First-principles data

compound  space group  system  method  remark  result
cubic O8SnZn6  Fm-3m  -  SevenNet-l3i5 (machine-learned potential)  -  longitudinal wave velocity of the polycrystalline aggregate 5.681 km s⁻¹; transverse sound velocity v_t of the polycrystalline aggregate 2.783 km s⁻¹; Debye temperature Θ_D from the average sound velocity 416.1 K
tetragonal BeMgN2Sr  I4mm  -  LAK  -  CBM effective mass 0.23 m0
orthorhombic AsBe4Na4P3  Imm2  -  r2SCAN  -  cell volume per atom 17.5 Å3/atom
CuAl3P2S2  P-4m2  -  r2SCAN  without LO-TO splitting  ω_max(Γ) 488 1/cm
hexagonal Co6GaGe4Zn  P6/mmm  -  HSE06  doubtful: the cells may be in different spin or electronic states, so their differences needn't come from the stated change  formation energy per atom -0.02 eV per atom
tetragonal CuMg4Ni  I422  -  PBEsol  -  G_VRH 28.67 GPa; E_Hill 74.79 GPa; C11 88.43 GPa; C12 63.42 GPa; C13 40.63 GPa; C33 107.6 GPa
tetragonal Cd3Se4Sn  I-42m  -  r2SCAN  without LO-TO splitting  ω_max(Γ) 174 1/cm
hexagonal Al3Ge2Sc3Zn  P-62m  -  HSE06  -  mean density of states in a window of roughly ±0.2 eV centred on E_F 0.345 states/eV per atom
γ-NOTa  -  -4.5% axial strain along [001] at fixed cross-section  PBEsol  -  strain energy E_s 38.78 meV/atom; uniaxial stress (+ tensile, − compressive) -21.32 GPa
tetragonal AlSeTi  P4/nmm  -  optPBE-vdW  -  formation energy per atom -0.67 eV per atom
tetragonal BaGe3Pd  I4mm  -  MS0  -  calculated E_gap 0.00 eV
trigonal Ba2H6Zn  P-3m1  -  PBEsol  -  lowest optical-branch frequency at the BZ center (negative for an imaginary mode) 99.90 1/cm; relative permittivity ε_r (electronic contribution, averaged over directions) 6.272; orientationally averaged refractive index in the long-wavelength limit 2.505; Δn (n_e − n_o) -0.083